Simulation summary

Compound, Symmetry, Case, Method, Remark, Result
HfAg₂SeO₆, Fm3̄m, -, r²SCAN, -, volume per atom 11.4 A^3/atom
CoRhIrV, Pmmm, -, AM05, -, volume per atom 12.4 A^3/atom
Al₃Ni, Pmmm, "-2.4% biaxial strain in the (010) plane, other dimensions held", PBEsol, -, density of states within about 0.2 eV of the Fermi energy 0.392 states/eV per atom; average Fermi velocity 7.390 10⁵ m/s; elastic strain energy 14.46 meV per atom; average in-plane stress (tensile positive) -7.412 GPa
N₃Br, Cmc2₁, at 4 GPa, rev-vdW-DF2, -, average electron effective mass 1.37 m_e
Al₃Ru₄Nb, P4/mmm, -, OFR2, -, volume per atom 13.8 A^3/atom
Cr2B3, Cmcm, -1% uniaxial strain along [010], r²SCAN, -, distance from B to its farthest first-shell neighbor 1.759 Å; strain averaged over the two transverse directions 0.241 %
O, Cmme, -, rVV10, doubtful, average nearest-neighbor distance ⟨d_NN⟩ 1.226 Å; cell length b 7.669 Å; c-axis lattice parameter 4.037 Å
Bi3SbSeTe5, R3m, at 1 GPa, LDA, -, volume per atom 30.8 A^3/atom
Al₃RuHf₂, P6₃/mmc, +3.6% uniaxial strain along [11-20], LDA, -, density of states within about 0.4 eV of the Fermi energy 0.794 states/eV per atom
Bi₃La₆PSe₂, C2/m, -, AM05, -, density of states within about 0.4 eV of the Fermi energy 0.408 states/eV per atom
Hf₂AgCuK₂Se₆, Amm2, -, r²SCAN, -, formation energy from the elements -1.25 eV atom⁻¹
Zn₄Pt₅Ni, P4/mmm, -, r2SCAN+rVV10, -, density of states within about 0.2 eV of the Fermi energy 0.402 states/eV per atom; spin polarization P close to the Fermi level -41.67 %; maximum atom-resolved spin moment 1.026 μ_B; μ_orb of the most magnetic element 0.061 μ_B